## RbNaMnCl4 in P2_1/m
r2SCAN+U+rVV10 results
average Bader charge of Rb: 0.88 e
average Bader charge of Na: 0.89 e
average Bader charge of Mn: 1.38 e
average Bader charge of Cl: -0.79 e